Simulation summary

a-InGaZnO4 at a low density of 4.75 g/cm³, O atom (bonded to 2 In and 2 Zn; 3.22 Å from the defect) at an O vacancy holding two H (charge 0; as two H on metals; the missing O was bonded to 2 In, 1 Ga and 1 Zn; nearest metals Zn at 2.0 Å, Ga at 2.4 Å, In at 2.5 Å, In at 2.5 Å and Ga at 3.3 Å) by LAK on r2SCAN geometries (remark: such values missed their lab check; a learned potential made the glass) -> ¹⁷O quadrupole coupling constant (C_Q) 2.28 MHz
inward migration of hydrogen at the Al/Sc-terminated (111) surface of Al3Sc, 1.1 H/nm², most stable surface site → most stable subsurface site within the top 2.15 Å by rev-vdW-DF2 (remark: not checked against measurements) -> E_a (overall, without ZPE) 0.62 eV, ΔE_ZPE (transition state minus initial state) -0.04 eV, pre-exp. factor (300 °C) 9.8e+12 s⁻¹
TiSi2 (titanium disilicide) (space group Cmcm, no. 63), substitutional aluminum on the titanium site by PBEsol (remark: not checked against measurements) -> formation energy relative to the most stable Al site in the extreme Ti-rich limit, where a native defect has zero formation energy 4.01 eV, formation energy relative to the most stable Al site in the extreme Si-rich limit, where a native defect has zero formation energy 0.23 eV, relative formation energy of Al (most stable site = 0) at chemical potentials midway between the two limits 2.12 eV
adsorbed (CH3)3CNH2 on ε-TaN(10-11) (N termination) by rev-vdW-DF2 (remark: this method missed its lab check on binding energies) -> Gibbs adsorption energy within the harmonic approximation at 200 °C and 10 Pa -0.62 eV, Gibbs adsorption energy within the harmonic approximation at 300 °C and 10 Pa -0.36 eV, Gibbs adsorption energy within the harmonic approximation at 400 °C and 10 Pa -0.10 eV
anatase titania (space group I41/amd, no. 141), carbon interstitial defect, using elemental reference phases for the atomic chemical potentials by r2SCAN with HSE06 band edges (remark: a lower state may be missing; not checked against measurements) -> defect formation energy with E_F halfway between the VBM and CBM -1.67 eV, lowest-formation-energy charge state at midgap 4 e
one In atom on free-standing monolayer 1H-TaS2 with one Ta vacancy, at its deepest site by rev-vdW-DF2 -> absolute out-of-plane displacement from the sheet mid-plane 0.01 Å, Bader charge on the In atom 1.10 e, Hirshfeld-partitioned spin magnetization on In 0.00 Bohr magnetons, spin moment of the whole cell (N↑ − N↓) 0 Bohr magnetons, minimum In–S distance 2.64 Å, minimum In–Ta distance 3.36 Å
diamond cubic Si (space group Fd-3m), B on Si's site next to N on Si's site, in its lowest form at each charge by DD-r2SCAN -> relaxation volume in charge state 0 -29.2 Å3, dE_f/dε for biaxial strain in the (001) plane, tension positive, q = 0 229 meV/%, strain sensitivity of the defect formation energy under [110] uniaxial tensile stress, signed minimum over orientations (q = 0) 34 meV/%, highest slope of formation energy vs. tensile strain among defect orientations, uniaxial stress along [110], charge 0 180 meV/%
bare tungsten(110), bis(cyclopentadienyl)dihydridomolybdenum adsorbed on a full inhibitor layer of bis(dimethylamino)dimethylsilane (bound by SiMe2(NMe2)2 → SiC4H12N* + C2H6N*; 1.3 per nm²), less one molecule per cell,, 1.48 nm² supercell by transition-state theory on optB88-vdW//r2SCAN+rVV10 (remark: not checked against measurements; with estimated vibrations) -> Arrhenius E_des for intact molecular desorption at 250 °C 4.00 eV, decadic logarithm of the molecular desorption rate constant in s⁻¹ at 150 °C -29.8, decadic logarithm of the molecular desorption rate constant in s⁻¹ at 250 °C -20.6, decadic logarithm of the molecular desorption rate constant in s⁻¹ at 350 °C -14.5